HSE06@PBE run on WMoTe4 [Cm, #8], 2D form, 2 monolayers (remark: doubtful) finished: ionization potential = 4.82 eV
HSE06@PBE run on CdZn3S4, film with its surfaces parallel to the (11-20) planes, thickness: approx. 8 Å, indexing: ordered cell, substitution: Se for outermost S finished: ionization potential = 6.87 eV
PBEsol run on GeCrTe3, 2D form finished: ionization potential = 4.89 eV
PBEsol run on W2MoS5Se, 2D form (remark: doubtful) finished: ionization potential = 5.84 eV
PBE run on CrSiTe3, neutral Cr-on-Si antisite in a sheet, 30-atom cell (remark: doubtful) finished: ionization potential = 5.08 eV
r²SCAN run on In2TeSe [P63mc, #186], 2D form, 3 monolayers (remark: doubtful) finished: ionization potential = 5.07 eV
PBEsol+D3(BJ) run on MgPbO2 [P4/nmm, #129], (100)-oriented surface, thickness t = 8.0 Å finished: ionization potential = 4.26 eV
LDA run on SnGeO4 [P-421m, #113], (100)-oriented surface, thickness t = 9.3 Å finished: ionization potential = 8.22 eV
PBEsol run on orthorhombic zinc silicon nitride [Pna21, #33], (100)-oriented surface, thickness t = 5.2 Å finished: ionization potential = 5.60 eV
rSCAN run on BiSb3Se2Te4 [Pm, #6], 2D form, 2 monolayers (remark: doubtful) finished: ionization potential = 4.68 eV
HSEsol run on GeSb2Se4 [R3m, #160], 2D form, 1-layer (remark: doubtful) finished: ionization potential = 5.89 eV
r2SCAN+rVV10 run on AlCl3 (aluminium trichloride) [C2/m, #12], 2D form, 5 monolayers finished: ionization potential = 8.13 eV
BLYP+D3 run on CaZnO2 [R-3m, #166], (11-20)-oriented surface, thickness t = 6.4 Å finished: ionization potential = 3.50 eV
r2SCAN+D3(BJ) run on GaInO3 [R-3], (10-11) surface, 8.6 Å film finished: ionization potential = 6.56 eV
LDA run on NaBS2 (sodium metathioborate) [P21/c, #14], (010)-oriented surface, thickness t = 8.2 Å finished: ionization potential = 5.11 eV
HSE06@PBE run on beta-anhydrous magnesium chloride [P-3m1, #164], 2D form, 2 monolayers finished: ionization potential = 9.17 eV
rev-vdW-DF2 run on PbSnSSe [R3m, #160], (11-20)-oriented surface, thickness t = 4.2 Å finished: ionization potential = 4.86 eV
r²SCAN run on Si2Ge2H, 2D form, Br substitution at the outermost H sites finished: ionization potential = 5.63 eV
PBEsol run on chalcopyrite CGSe [I-42d, #122], (110)-oriented surface, thickness t = 7.9 Å finished: ionization potential = 5.18 eV
PBEsol+D3 run on MgGeN2 (magnesium germanium nitride) [P3m1, #156], (11-20)-oriented surface, thickness t = 6.4 Å finished: ionization potential = 4.92 eV
PBE run on Sn3Ge2Si [P3m1], (11-20) surface, 6.4 Å film, hydrogen-capped finished: ionization potential = 4.82 eV
PBE run on In2GaPAs2 [P3m1, #156], (11-20)-oriented surface, thickness t = 6.3 Å finished: ionization potential = 5.08 eV
HSE06 run on Li3Bi (trilithium bismuthide) [P63/mmc, #194], (0001)-oriented surface, thickness t = 4.2 Å finished: ionization potential = 3.26 eV; vs lab value: Li3Bi (Fm-3m): ionisation energy 3.6 eV (photoemissive threshold)
vdW-DF-cx run on Sc2InN3 [I4/mmm, #139], (110)-oriented surface, thickness t = 4.5 Å finished: ionization potential = 4.03 eV
WC run on CdZnSe2 [R3m, #160], (11-20)-oriented surface, thickness t = 4.1 Å finished: ionization potential = 5.82 eV
PBEsol run on Cu3In2AlO6 [C2/m], (100) surface, 21.1 Å film finished: ionization potential = 5.70 eV
PBEsol run on MgCdSe2 [P3m1, #156], (11-20)-oriented surface, thickness t = 10.7 Å finished: ionization potential = 5.92 eV
r²SCAN run on Ag4WO4 [I4/mmm, #139], (001)-oriented surface, thickness t = 4.8 Å finished: ionization potential = 5.36 eV
PBEsol+D3(BJ) run on KO3Cl, film with its surfaces parallel to the (010) planes, roughly 11 Å in thickness, outermost O sites occupied by Se finished: ionization potential = 5.93 eV
LDA run on SnPtS4 [P2/m, #10], 2D form, 3 monolayers finished: ionization potential = 5.98 eV
LDA run on ferroelectric LiNbO3 [R3c], (11-20) surface, 10.3 Å film finished: ionization potential = 7.28 eV
HSE06@PBE run on claudetite (arsenious oxide) [P21/c, #14], 2D form, 1-layer finished: ionization potential = 6.91 eV